DFT results

DFT-PBEsol predicts that Sb substituting for Ru in Ba3ZrRu2O9 (P63/mmc) (1 in 4) has an energy of substitution of -0.69 eV.
r2SCAN+SOC gives the point defect Sb_Ti in gamma-TiAl (1/16 substitution) (remark: doubtful: it includes the strain energy of another functional's geometry) an energy of substitution of 1.14 eV.
DFT-r2SCAN predicts that the point defect W_V in tetragonal VNi₂Ga (I4/mmm) (1/8 substitution) (remark: doubtful: it relaxed to a cell whose proportions differ from the given one's by over 8%) has an energy of substitution of 1.12 eV.
DFT-HSE06 predicts that the point defect Au_Ta in B-Ta₂O₅ (1/12 substitution) (remark: doubtful: it includes the strain energy of another functional's geometry) has an energy of substitution of 13.07 eV.
r2SCAN+rVV10 predicts that Ti substituting for Si in Co3Si (P63/mmc) (1 in 6) has an energy of substitution of 0.48 eV.
DFT (LDA) gives the point defect Br_N in trigonal MoN (P3m1) (1/18 substitution) (remark: doubtful: it includes the strain energy of another functional's geometry) an energy of substitution of 6.90 eV.
DFT-HSE06 gives the point defect I_Cl (site 5 of 6) in triclinic FrBrCl₃ (P1) (1/18 substitution) an energy of substitution of 0.39 eV.
r2SCAN+D3(BJ) predicts that Ga substituting for Cd (site 2 of 3) in Cd3Zn2S5 (Cm) (1 in 9) (remark: doubtful) has an energy of substitution of 0.99 eV.